Computed values

- tetragonal LiAgIn2S4 (I-42m): r²SCAN energy above the convex hull 6 meV atom⁻¹, cohesive energy 3.48 eV atom⁻¹, ρ_calc 4.16 g/cc
- hexagonal Ni2Cu3Zn3 (P-62m): r²SCAN L* (CIELAB colour) 78, CIELAB a* 1, CIE 1976 b* coordinate -5, metric chroma C*ab 5
- orthorhombic CaLa3Cu2 (Pmc2_1): r²SCAN ε′(633 nm) -9.1, Im(ε) at 633 nm 19
- GaRh3O6 (P2/m): r²SCAN shear modulus μ 83.4 GPa, Young's modulus E 223 GPa, Poisson's ratio 0.34, ρ_calc 7.30 g/cc, bulk modulus under hydrostatic loading 225 GPa, universal anisotropy index A^U 1.1